DFT results

With DFT-HSE06, we obtain for Cs2CaMgP2 in P-4m2 a theoretical least direct gap of 2.32 eV and a theoretical band gap with spin-orbit coupling of 2.16 eV.